Calculated properties

Within N12, a neutral Ga antisite on the Pd site in HfRuPdGa intermetallic (I-4m2) (simulation box of 32 atoms) is found to have a density of electronic states g(E) within roughly 0.4 eV on either side of the Fermi level of 0.442 states/eV per atom.
Within r²SCAN+SOC, barium iridium platinum germanide (Ba2IrPt3Ge4) (P-4m2) is found to have a density of electronic states g(E) within roughly 0.4 eV on either side of the Fermi level of 0.534 states/eV per atom.
CaZrIr4Si4 (P4/mmm) was studied in vdW-DF-cx, where its density of electronic states g(E) within roughly 0.4 eV on either side of the Fermi level equals 0.310 states/eV per atom.
Within DFT-PBEsol, barium zirconium tantalum oxide (Ba2ZrTaO6) (Fm-3m) is found to have a density of electronic states g(E) within roughly 0.4 eV on either side of the Fermi level of 0.187 states/eV per atom, a Hill shear modulus of 92.75 GPa, an isotropic Young's modulus in the Voigt–Reuss–Hill (VRH) scheme of 236.9 GPa, a c11 of 350.9 GPa, a c12 of 90.71 GPa and a c44 of 73.76 GPa.
A neutral vacancy on the C sublattice (site 2 of 3) in HfZrCN (P3m1) (simulation box of 36 atoms) was studied in HSE03, where its density of electronic states g(E) within roughly 0.4 eV on either side of the Fermi level equals 0.221 states/eV per atom.
Within OFR2, Sb at the Hf position (15-fold site) in hafnium silicide (Hf5Si3) (P63/mcm) (sublattice concentration 1/20) is found to have a density of electronic states g(E) within roughly 0.4 eV on either side of the Fermi level of 0.560 states/eV per atom.
VPd9Al2 (P4/mmm) was studied in DFT-r2SCAN, where its density of electronic states g(E) within roughly 0.4 eV on either side of the Fermi level equals 0.614 states/eV per atom.
V2FeGa intermetallic (Ama2) was studied in DFT-r2SCAN, where its density of electronic states g(E) within roughly 0.4 eV on either side of the Fermi level equals 0.693 states/eV per atom.
Within DFT-PBEsol, a neutral Ba vacancy in BaPtAl2 (Cmcm) (32-atom cell) is found to have a density of electronic states g(E) within roughly 0.4 eV on either side of the Fermi level of 0.513 states/eV per atom.
Within DFT-r2SCAN, a neutral Zn antisite on the Ir site in ZrIr2Zn intermetallic (Fm-3m) (simulation box of 32 atoms) is found to have a density of electronic states g(E) within roughly 0.4 eV on either side of the Fermi level of 0.224 states/eV per atom.
hafnium telluride (HfTe3) (P21/m) was studied in DFT-r2SCAN, where its density of electronic states g(E) within roughly 0.4 eV on either side of the Fermi level equals 0.298 states/eV per atom.
Fe substituting for Ni (next to 5 Co, 4 Ni and 3 Pd) in Co4Pd3Ni3 (Cm) (1 in 9) was studied in DFT-r2SCAN, where its density of electronic states g(E) within roughly 0.4 eV on either side of the Fermi level equals 0.925 states/eV per atom, its electron spin polarization in an energy window around EF equals -71.42 %, its M_tot per cell equals 35.1 μ_B and its largest atomic spin magnetic moment equals 3.217 μ_B.
Within DFT-PBEsol, Ta substituting for Hf in HfZrAsP (P-3m1) (1 in 8) is found to have a density of electronic states g(E) within roughly 0.4 eV on either side of the Fermi level of 0.260 states/eV per atom.
Ge14Sb2Se19 (R3) (distant dopant pair) was studied in DFT (LDA), where its density of electronic states g(E) within roughly 0.4 eV on either side of the Fermi level equals 0.408 states/eV per atom.
A neutral vacancy on the Sr sublattice in Sr2Zr2Sb2OF2 (I4/mmm) (simulation box of 36 atoms) was studied in DFT-HSE06, where its density of electronic states g(E) within roughly 0.4 eV on either side of the Fermi level equals 0.234 states/eV per atom.
Pt at the Ni position (next to 2 In, 6 Ni and 3 Sb) in nickel indium tin antimonide (Ni6In2SnSb) (P-6m2) (sublattice concentration 1/24) was studied in DFT-r2SCAN, where its density of electronic states g(E) within roughly 0.4 eV on either side of the Fermi level equals 0.589 states/eV per atom.
Within DFT-PBEsol, Mg5ZnGa6 (Immm) is found to have a density of electronic states g(E) within roughly 0.4 eV on either side of the Fermi level of 0.345 states/eV per atom.
A neutral W-on-Mo antisite (next to 1 Ge and 9 Si) in W2Mo2GeSi7 (P4mm) (48-atom cell) was studied in SOGGA, where its density of electronic states g(E) within roughly 0.4 eV on either side of the Fermi level equals 0.145 states/eV per atom.
Within DFT-PBEsol, I at the Te position in Th3P4-type La3Te4 (sublattice concentration 1/16) is found to have a density of electronic states g(E) within roughly 0.4 eV on either side of the Fermi level of 0.778 states/eV per atom.
iron aluminum germanide (Fe3Al2Ge) (P63/mmc) was studied in DFT-r2SCAN, where its density of electronic states g(E) within roughly 0.4 eV on either side of the Fermi level equals 0.467 states/eV per atom, its electron spin polarization in an energy window around EF equals -16.05 % and its largest atomic spin magnetic moment equals 2.094 μ_B.
Within DFT-r2SCAN, Au substituting for Co (next to 9 Co and 3 Rh) in RuRh2Co2 (P3m1) (25% Au) is found to have a density of electronic states g(E) within roughly 0.4 eV on either side of the Fermi level of 1.114 states/eV per atom, an electron spin polarization in an energy window around EF of -10.19 %, a M_tot per cell of 6.221 μ_B and a largest atomic spin magnetic moment of 1.975 μ_B.
Si at the C position (site 2 of 2) in titanium molybdenum carbide (TiMoC2) (R3m) (Si doping level: 12.5%) was studied in SOGGA, where its density of electronic states g(E) within roughly 0.4 eV on either side of the Fermi level equals 0.184 states/eV per atom.
Within DFT-HSE06, Cl substituting for Se (site 1 of 2) in Pd3CuSe6 (R3) (1 in 24) is found to have a density of electronic states g(E) within roughly 0.4 eV on either side of the Fermi level of 0.312 states/eV per atom.
Hg at the Al position (6-fold site) in Ca3Mg2Al7 intermetallic (C2/m) (sublattice concentration 1/21) was studied in DFT-HSE06, where its density of electronic states g(E) within roughly 0.4 eV on either side of the Fermi level equals 0.360 states/eV per atom.
A neutral vacancy on the Te sublattice (site 3 of 4) in molybdenum vanadium telluride (Mo3VTe8) (Pmm2) (simulation box of 24 atoms) was studied in DFT (LDA), where its density of electronic states g(E) within roughly 0.4 eV on either side of the Fermi level equals 0.416 states/eV per atom, its M_tot per cell equals 0.000 μ_B and its largest atomic spin magnetic moment equals 0.000 μ_B.
A neutral Ni antisite on the Mo site in Mo2RhNi intermetallic (Pmmm) (simulation box of 32 atoms) was studied in DFT-PBEsol, where its density of electronic states g(E) within roughly 0.4 eV on either side of the Fermi level equals 0.872 states/eV per atom.
Within BEEF-vdW, a neutral vacancy on the Ir sublattice (site 2 of 3) in Sc6Ir5Pt intermetallic (Cmmm) (simulation box of 36 atoms) (remark: doubtful) is found to have a density of electronic states g(E) within roughly 0.4 eV on either side of the Fermi level of 0.431 states/eV per atom.
Within r²SCAN+D3(BJ)+SOC, P at the S position in Ag3GeS4 (I-42m) (sublattice concentration 1/16) is found to have a density of electronic states g(E) within roughly 0.4 eV on either side of the Fermi level of 0.506 states/eV per atom.
Within DFT-PBEsol, Mn at the Ti position (3-fold site) in titanium carbide (Ti8C5) (R-3m) (sublattice concentration 1/16) is found to have a density of electronic states g(E) within roughly 0.4 eV on either side of the Fermi level of 0.494 states/eV per atom, an electron spin polarization in an energy window around EF of 2.94 %, a M_tot per cell of 1.136 μ_B and a largest atomic spin magnetic moment of 1.301 μ_B.
Ge at the Al position in W5MoAl2 intermetallic (P-4m2) (sublattice concentration 1/8) was studied in DFT-PBEsol, where its density of electronic states g(E) within roughly 0.4 eV on either side of the Fermi level equals 0.413 states/eV per atom.
Within MS-PBEl, Ta6VRu intermetallic (I4/mmm) is found to have a density of electronic states g(E) within roughly 0.4 eV on either side of the Fermi level of 0.965 states/eV per atom.
A neutral vacancy on the Se sublattice (site 2 of 4) in hafnium zirconium tantalum selenide (HfZr2TaSe8) (C2/m) (simulation box of 24 atoms) was studied in r²SCAN+D3(BJ), where its density of electronic states g(E) within roughly 0.4 eV on either side of the Fermi level equals 0.466 states/eV per atom.